DFT results

[DFT-r2SCAN] orthorhombic magnesium sulfide (Cmcm): mass per unit volume = 2.52 g/cm³, decomposition energy ΔE_d (compound minus competing phases) = 45 meV per atom, cohesive energy = 3.96 eV/atom [experimental value: MgS (Fm-3m): cohesive energy 185 kcal/mol, or 4.01 eV per atom (298 K); MgS (cubic, Fm-3m): density 2.68 g/cm³ (theoretical density)]
[r2SCAN+rVV10] monoclinic LaNa₃Sb₂ (P2₁/m): mass per unit volume = 4.17 g/cm³, cohesive energy = 3.04 eV/atom
[DFT-r2SCAN] orthorhombic Fe₂Mn₃Se₆ (Pmm2): mass per unit volume = 4.52 g/cm³, cohesive energy = 3.75 eV/atom
[DFT-r2SCAN] orthorhombic Ga₂SrGe₄ (Cmcm): mass per unit volume = 5.50 g/cm³, cohesive energy = 3.58 eV/atom, Fermi-level density of states = 0.011 per eV per atom
[r2SCAN+rVV10] orthorhombic FeKBr₄ (Pnma): mass per unit volume = 3.42 g/cm³, decomposition energy ΔE_d (compound minus competing phases) = 18 meV per atom, cohesive energy = 3.11 eV/atom
[DFT-r2SCAN] tetragonal SnMnF₄ (I4₁md): mass per unit volume = 4.37 g/cm³, decomposition energy ΔE_d (compound minus competing phases) = 102 meV per atom, cohesive energy = 4.21 eV/atom
[DFT-r2SCAN] rhombohedral FeYCaBa₇ (R3̄m): mass per unit volume = 3.50 g/cm³, cohesive energy = 2.49 eV/atom
[DFT-r2SCAN] hexagonal Al₃FeSc₃Si₂ (P6̄2m), no spin: mass per unit volume = 3.66 g/cm³, cohesive energy = 4.74 eV/atom, Fermi-level density of states = 0.25 per eV per atom